formula	case	method	remark	mean surface-adsorbate Si-Ru bond length [Å]	mean surface-adsorbate Cl-Ru bond length [Å]	average Bader charge on each molecule's largest adsorbed fragment [e]	change in surface dipole moment per simulation cell from the uninhibited surface (positive when its positive end faces outward) [e Å]
bare Ru(0001) surface	inhibitor layer of trichloro(propyl)silane (bound by Si(nPr)Cl3 → SiC3H7Cl* + 2 Cl*), 1.57 nm² cell, 0.6 molecules per nm²	r2SCAN+rVV10	the first product reacted further	2.35	2.51	0.28	0.37